DFT results

At the ωB97M-V/SMD//B3LYP-D4 level, the second transition state in the aqueous cleavage of the Ge-Ge bond of Ge(GeH3)(OH)2-GeH3 (a cluster model of germanium) by HF2⁻ with NH4⁺ (3 further explicit waters, etchant at 1 mol/L, its parts already together, direct path with no adduct; at this point: H transfer) shows an intrinsic atomic orbital charge on the central Ge of 1.39 e and an intrinsic atomic orbital charge on the leaving Ge of -0.15 e.